## GaIn2Na3O6 (space group P-31m, no. 162), -2% uniaxial strain along [0001]
HSE06 results
calculated minimum direct band gap: 4.003 eV

## GaNiPtHf (space group F-43m, no. 216)
PET-OMat-S (machine-learned potential) results
formation energy per atom: -0.71 eV per atom

## Sc5GdTeO12 (space group P1, no. 1)
MACE-MPA-0 (machine-learned potential) results
transverse sound velocity v_t of the polycrystalline aggregate: 3.733 km s⁻¹
θ_D from the mean sound velocity: 539.0 K

## Al2Ga2PSb3 (space group Fmm2, no. 42)
LDA results
effective mass of electrons: 0.13 m_0

## Ti3ZrTe8 (space group R-3m, no. 166)
r2SCAN+rVV10 results
remark: doubtful
N(E) within ~0.4 eV of E_F: 0.391 states/eV per atom

## InRh2Zn (space group Fm-3m, no. 225)
CHGNet 0.3.0 (machine-learned potential) results
lowest ω_opt(Γ) (< 0 if imaginary): 94.48 cm^-1

## ZnCd5STe5 (space group P3m1, no. 156)
HSE06 results
calculated band gap: 1.17 eV

## TiBaAs2 (space group P63/mmc, no. 194)
MS-PBEl results
formation energy per atom: -0.95 eV per atom